DFT results

crystal, space group, case, functional, remark, result
quartz-type BAsO4, P3121, "C on O's site, site 6c at 0.13 0.72 0.29", r2SCAN with HSE06 band edges, -, unpaired electron count at charge +3 1
Tl3BSe3, No. 11, B self-interstitial, r2SCAN+rVV10 with HSE06 band edges, further charges may be stable, unpaired electron count at charge +3 0.00
V2Bi4O11, No. 2, Ni-for-vanadium substitution, r2SCAN with HSE06 band edges, -, unpaired electron count at charge +3 2
Ba3(PO4)2, R-3m, interstitial Li, r2SCAN with HSE06 band edges, further charges may be stable, unpaired electron count at charge +1 0.00; unpaired electron count at charge 0 1